* potassium hexachloroniobate(V) in F4̄3m: LDA (remark: without LO-TO splitting) maximum zone-center phonon frequency (no LO-TO splitting) 380 1/cm
* Nb4VSe8 in P63/mmc, at 4 GPa: r²SCAN+D3(BJ) magnetic moment per atom 0.14 μB/atom
* ordered Sn₀.₂₅Si₀.₇₅ in P3m1: GFN1-xTB (tight binding) lowest zone-centre optic mode frequency (negative when imaginary) 55.55 1/cm
* HfSrP₂ in R3̄m: LDA ΔHf -1.27 eV per atom
* ordered Ba₀.₅Ca₀.₅ZrO₃ in P4/mmm, starting from P4/mmm structure 2: SevenNet-0 (machine-learned potential) ΔE relative to P4/mmm (form 1) -4.59 meV per atom
* tungsten disulphide in P6₃/mmc: LDA lowest zone-centre optic mode frequency (negative when imaginary) 34.82 1/cm
* ordered Sc₀.₅Ga₀.₅N in P3m1, [112̄0]–[0001] shear strain: +1.8%: SevenNet-l3i5 (machine-learned potential) elastic strain energy 0.623 meV per atom, tangential stress 0.840 GPa
* NiCoRuCu in F4̄3m: LDA (VWN) magnetic moment per atom 0.74 μB/atom